Crystal & Space group & Case & Method & Remark & Result & experimental value \\
\hline
monoclinic Ga₅AlAs₅Sb & Cm & - & HSE06 & - & calculated maximum bandgap in the neighbourhood of the Fermi energy 1.275 eV; calculated ε(lowest unoccupied) − ε(highest occupied) 1.275 eV & - \\
orthorhombic Ca₅Cu₂In & Fmmm & neutral calcium vacancy defect (Vac_Ca) (9-fold site), 32-atom simulation cell & vdW-DF2 & - & N(E) within ~0.4 eV of E_F 0.716 states/eV per atom & - \\
orthorhombic Pt₂Pd₄B & Fddd & indium-for-palladium substitution (In_Pd), substitution level 1/16 & r2SCAN & - & length of lattice vector a 5.822 angstrom; cell parameter along the b axis 7.957 angstrom; length of lattice vector c 17.30 angstrom; d_avg (doped site to nearest atom) 2.578 angstrom; volumetric strain based on volume per atom 1.240 % & - \\
sillimanite (Al₂SiO₅) & - & arsenic-for-silicon substitution (As_Si), substitution level 1/4 & MS0 & - & total spin moment per cell 1 μ_B; maximum site-projected spin moment 0.222 μ_B & - \\
trigonal Zr₂SnPtSe₈ & P3m1 & neutral oxygen interstitial defect (Oᵢ), 36-atom simulation cell, with respect to the elemental phases & PBEsol & doubtful: it includes the strain energy of another functional's geometry & formation enthalpy -1.9 eV & - \\
rhombohedral ordered Cd₀.₈Hg₀.₂Se₀.₄Te₀.₆ (010) surface & R3m & 6.7-Å-thick slab & HSE06 & - & electron affinity χ 3.7 eV & - \\
rhombohedral Cs₂InBiI₆ & R3̄ & - & HSE06 & - & ΔE_f -1.1 eV per atom & - \\
tetragonal Ti₃FeRh₂ (101) surface & P4/mmm & 5.6-Å-thick slab & HSE06 & doubtful: it includes the strain energy of another functional's geometry & surface energy per unit area 2.5 J m⁻² & - \\
rhombohedral Cu₄GaP₁₀ & R3m & neutral copper self-interstitial (Cuᵢ), 30-atom simulation cell, with respect to the elemental phases & HSE06 & doubtful: it includes the strain energy of another functional's geometry & formation enthalpy -0.3 eV & - \\
rhombohedral Sc₄IrNiCu₂ & R3̄m & neutral iridium vacancy defect (Vac_Ir), 32-atom simulation cell, with respect to the elemental phases & PBEsol & - & formation enthalpy 2.8 eV & - \\
orthorhombic BiAlO₃ (001) surface & Pcca & 9.8-Å-thick slab & HSE06 & - & calculated band gap E_g 2.9 eV & - \\
tetragonal LaZnAl₂Si & I4mm & neutral silicon on the zinc site (Si_Zn), 25-atom simulation cell, with respect to the elemental phases & PBEsol & - & formation enthalpy 0.1 eV & - \\
Ti3In & Pm-3n & Cd substituting for In, 1 in 8 & HSE06 & - & energy of substitution 0.7 eV & - \\
cubic LaN₂ & Fm3̄m & - & r2SCAN+SOC & - & volume per atom 17 Å^3/atom & - \\
cubic indium(III) phosphide & F4̄3m & - & DD-RSH-CAM & - & calculated maximum bandgap in the neighbourhood of the Fermi energy 1.180 eV; calculated ε(lowest unoccupied) − ε(highest occupied) 1.180 eV & band gap 1.35 eV (300 K) \\
monoclinic Ca₃Zn₂Ge₄ & C2/m & - & PBEsol & - & Debye temperature from elastic constants 342.4 K & - \\
orthorhombic Pb₅SnS₃Se₃ & Pmm2 & chlorine-for-sulfur substitution (Cl_S) (site 1 of 3), substitution level 1/12 & PBEsol & doubtful & energy of substitution -0.6 eV & - \\
TaPd & P4/nmm & (110) surface, 7.0 Å film & MGGAC & - & calculated band gap E_g 0.0 eV & - \\
hexagonal Mg₃Y₃Cu₂Ga (101̄0) surface & P6̄2m & 6.4-Å-thick slab & HISS & - & N(E) within ~0.2 eV of E_F 0.756 states/eV per atom & - \\
Ta3Mn3Co3AlGa2 & Imm2 & - & r2SCAN+rVV10 & - & ΔE_f -0.3 eV per atom & - \\
K2TeSe3 & P21/c & Sb substituting for Se (site 3 of 3), 1 in 12 & r2SCAN+D3(BJ) & - & total spin moment per cell 1 μ_B; maximum site-projected spin moment 0.137 μ_B & - \\
cubic Ta₃Mn & Pm3̄n & neutral manganese on the tantalum site (Mn_Ta), 32-atom simulation cell & HSE12s & doubtful: the cells may be in different spin or electronic states, so their differences needn't come from the stated change & N(E) within ~0.4 eV of E_F 0.698 states/eV per atom & - \\
orthorhombic chromic oxide (Cr₂O₃) & Immm & (010) surface plane, 5.8-Å-thick slab & HSE06 & not the ground state & maximum site-projected spin moment 2.879 μ_B & - \\
tetragonal Fe₄Co₇Pt₃ & P4mm & molybdenum-for-iron substitution (Mo_Fe) (site 3 of 4), x_Mo = 25% & HISS & doubtful: it relaxed to a cell whose proportions differ from the given one's by over 8% & N(E) within ~0.4 eV of E_F 0.298 states/eV per atom; spin polarization near E_F -16.70 %; total spin moment per cell 25.65 μ_B; maximum site-projected spin moment 3.457 μ_B & - \\
rhombohedral Ca₂RuZn₃ & R3̄m & zirconium-for-calcium substitution (Zr_Ca), substitution level 1/8 & PBEsol & - & energy of substitution 0.0 eV & - \\
Y3NiGa3Si2 & P-62m & (10-10) surface, 5.9 Å film & PET-OMat-S (machine-learned potential) & - & surface energy per unit area 1.1 J m⁻² & - \\
hexagonal ZrCuSn & P6̄m2 & arsenic-for-tin substitution (As_Sn), substitution level 1/12 & r2SCAN & - & N(E) within ~0.4 eV of E_F 0.420 states/eV per atom & - \\
monoclinic ordered SrNa₂Se₀.₅S₁.₅ & Cm & - & SevenNet-0 (machine-learned potential) & - & bulk modulus K 34 GPa & - \\
tetragonal MnCoS₂ & P4̄m2 & - & LDA & - & N(E) within ~0.2 eV of E_F 0.667 states/eV per atom; average v_F 2.252 10⁵ m/s & - \\
tetragonal BaPtAuAsSb & P4/nmm & - & WC & - & N(E) within ~0.4 eV of E_F 0.336 states/eV per atom & - \\
trigonal Ga₅AlP₅As & P3m1 & - & HSE06 & - & calculated maximum bandgap in the neighbourhood of the Fermi energy 1.873 eV; calculated ε(lowest unoccupied) − ε(highest occupied) 1.873 eV & - \\
orthorhombic ordered GaP₀.₄As₀.₂Sb₀.₄ & Imm2 & - & r2SCAN & - & calculated smallest valence-to-conduction band gap at the same k-point 0.589 eV & - \\